First-principles data

Task: estimate the a mean-field microkinetic model on RPBE//rev-vdW-DF2 (worse than guessing on published processes) result for thermal ALD of IrSi on Si-terminated IrSi(011) (axes b < a < c) from Ir(acac)3, then Si2Cl6, then H2 (doses: 10 Pa for 2 s then 100 Pa for 10 s then 100 Pa for 10 s, with 5 s purges, acac: acetylacetonate) (remark: this model missed its lab check; growth from the precursor alone may be false; the model has no sink for the precursor's carbon, so any that stays limits growth; no growth of IrSi; that may be false, as this functional puts deposition too far uphill).
Answer: net Ir loading per cycle at T = 100 °C 0.00 atoms/nm², net Si loading per cycle at T = 100 °C 0.00 atoms/nm², net Ir loading per cycle at T = 200 °C 0.00 atoms/nm², net Si loading per cycle at T = 200 °C 0.00 atoms/nm², net Ir loading per cycle at T = 300 °C 0.00 atoms/nm² and net Si loading per cycle at T = 300 °C 0.00 atoms/nm²

Task: estimate the a mean-field microkinetic model on r2SCAN+rVV10//rev-vdW-DF2 (worse than guessing on published processes) result for ABC-type thermal ALD of Ir on Ir(111) (A = Ir(acac)3, B = O2, C = NH3) (doses: 10 Pa for 2 s then 100 Pa for 10 s then 100 Pa for 10 s, with 5 s purges, acac: acetylacetonate) (remark: this model missed its lab check; the model has no sink for the precursor's carbon, so any that stays limits growth; self-limited growth).
Answer: net Ir loading per cycle at T = 300 °C 0.74 atoms/nm² and net Ir loading per cycle at T = 400 °C 0.87 atoms/nm²